Computed values

trigonal PbCoO6At (P312), (11-20) surface plane, 5.2 Å film; PBEsol (remark: doubtful: the gap is so narrow that the bands may be crossed or inverted); computed band gap: 0.14 eV
tetragonal LaMn12 intermetallic (I4/mmm), Mo_Mn defect (14-fold site), 8.33% Mo; PBEsol+DMFT; largest lasting moment of a d shell in the paramagnet: 2.964 μB; largest instantaneous moment of a d shell: 3.304 μB
monoclinic Bi3SbS8 (Cm); rev-vdW-DF2 (remark: doubtful); hole mass (harmonic mean over directions): 0.305 m_e
hexagonal Mg15Bi intermetallic (P-6m2), V_Mg^{0} defect (site 4 of 5), 32-atom cell; HSE06; density of states within about 0.4 eV of the Fermi level: 0.370 states/eV per atom
tetragonal ZrTe (zirconium telluride) (P4/nmm), two-dimensional crystal, 1 layer; LDA; work function: 3.85 eV
Mo6MnTe6 (C2/m), neutral O interstitial, 26-atom cell; PBEsol (remark: not the ground state); density of states within about 0.4 eV of the Fermi level: 0.243 states/eV per atom; spin polarisation near the Fermi level: -27.27 %; net spin moment of the cell: 9.549 μB; largest spin moment on one atom: 4.547 μB
rhombohedral La6NbO12 (lanthanum niobium oxide) (R-3); PBEsol; formation energy: -3.28 eV per atom
monoclinic Cs4RuO4 (cesium ruthenium oxide) (C2/m), (010) surface plane, 6.6 Å film; r2SCAN; largest spin moment on one atom: 1.050 μB
MgCu3Ga2 (P63/mmc), (10-10) surface, 10.8 Å film; HISS; computed band gap: 0.00 eV
C3NH5Br, I_Br defect in a sheet, 25% I; TASK (remark: doubtful); electron affinity: 2.56 eV
Rh4NiSi2 (R-3m); LDA; density of states within about 0.4 eV of the Fermi level: 0.836 states/eV per atom
monoclinic Ga2Ti2O7 (gallium titanium oxide) (P2_1/c); PBEsol; volume: 12.5 Å³ per atom
tetragonal Al2Cu2PdIrTi2 (P-4m2), Au_Pd defect, 1 in 4; PBEsol; density of states within about 0.4 eV of the Fermi level: 0.519 states/eV per atom
cubic GdNi2 intermetallic (Fd-3m), Lu_Gd defect, 1 in 8; optB88-vdW+U; density of states within about 0.4 eV of the Fermi level: 0.629 states/eV per atom; spin polarisation near the Fermi level: 11.30 %; net spin moment of the cell: 49.98 μB; largest spin moment on one atom: 6.946 μB
CaNb2O6 (C2/m), (010) surface, 7.6 Å film; r2SCAN; surface energy: 0.95 J/m²
monoclinic Cd2Zn3S5 (cadmium zinc sulfide) (C2), (100) surface plane, 8.8 Å film; PBEsol; electron affinity: 4.37 eV
tetragonal YMn4Al8 intermetallic (I4/mmm), Y_Al^{0} defect (12-fold site), 26-atom cell, from the pure elements; TM (remark: doubtful: it includes the strain energy of another functional's geometry); formation energy: 2.86 eV
rhombohedral GaIn3P2Sb2 (R3m), In_Ga^{0} defect, 32-atom cell; r2SCAN; mean outward shift of the defect site's first shell of neighbours: 0.120 Å; largest shift of a host atom: 0.144 Å
rhombohedral ScAgTe2 (scandium silver telluride) (R3m), (11-20) surface plane, 6.3 Å film; HSE06; electron affinity: 4.01 eV
tetragonal La2Pd2Sn intermetallic (P4/mbm), (100) surface plane, 11.7 Å film; r2SCAN; work function: 2.55 eV
hexagonal Ti10Al3Sb3 (titanium aluminum antimonide) (P-62m); SCAN+rVV10; density of states within about 0.4 eV of the Fermi level: 0.790 states/eV per atom
InGa3Te3S (Cm); HSE06+D3; computed band gap: 1.31 eV
Ba2NiF6 (barium nickel fluoride), (0001) surface slab, about 9 Å thick (on the ordered crystal's own axes); PBEsol; computed band gap: 1.72 eV
Ba6PdAu2Ag (R3), neutral Ba vacancy (site 2 of 2), 30-atom cell; r²SCAN+SOC; density of states within about 0.4 eV of the Fermi level: 0.699 states/eV per atom
monoclinic Zn4STeSe2 (Pm); GW (G0W0 from PBE); computed band gap: 1.79 eV
rhombohedral Sc2In2GaN5 (scandium indium gallium nitride) (R-3m), V_In^{0} defect, 30-atom cell, from the pure elements; PBEsol (remark: doubtful); formation energy: 4.63 eV
cubic CdZnS2 (cadmium zinc sulfide) (F-43m), V_S^{0} defect (next to 4 Cd), 32-atom cell, from the pure elements; HSE06; formation energy: 2.21 eV
monoclinic Y2ScAlN4 (yttrium scandium aluminum nitride) (C2/m), La_Y defect, 1 in 8; PBEsol (remark: doubtful: the cells may differ in a second way, such as a distortion that only some of them made, so their differences needn't come from the stated change); computed widest gap near the Fermi level: 0.289 eV; computed gap between filled and empty levels: 0.289 eV
monoclinic RhPt8Pd2 intermetallic (C2/m), (100) surface plane, 6.8 Å film; r2SCAN; computed band gap: 0.00 eV
Sc3HfC2Sb2 (P3m1), Ti substituting for Sc (site 2 of 3), 1 in 12; HSE06; substitution energy: 0.36 eV
tetragonal Cu2ZnCl4 (copper zinc chloride) (I-42m); PBEsol; lowest optical phonon at the zone centre (negative if imaginary): 57.63 cm⁻¹; mean electronic relative permittivity: 4.088; long-wavelength refractive index (mean over directions): 2.022
InAl2 (P-3m1), Ge substituting for Al, 1 in 18; r2SCAN; density of states within about 0.4 eV of the Fermi level: 0.390 states/eV per atom